Simulation summary

Crystal; Symmetry; Theory; Remark; Result
orthorhombic BaRhAs₂ (010); Cmcm; RPBE; -; "ΔE_H (RPBE) -0.40 eV; adsorption energy of OH calculated with the RPBE functional -0.73 eV; E_ads(H) − E_ads(OH) (RPBE) 0.33 eV"
hexagonal Ti₂P (11-21); P-62m; r²SCAN; on the second side of (11−21), with the saddle 1.29 eV below the gas; r2SCAN activation energy for H₂O dissociation from the gas phase 0.00 eV
Ba2NbF8; Cm; r²SCAN; -; "maximum magnetic moment on an individual atom 0.49 μB; spontaneous magnetization 0.00 T; energy advantage of parallel spin alignment over the best alternative arrangement -11 meV per magnetic atom"
Ir; -; r²SCAN; -; "area-averaged γ of the equilibrium crystal shape (ECS) 2.683 J m-2; flatness of the equilibrium crystal shape 1; Wulff shape elongation 1; particle sphericity from the Wulff construction 0.92; energy of formation of a 5 nm nanocrystal 0.310 eV/atom"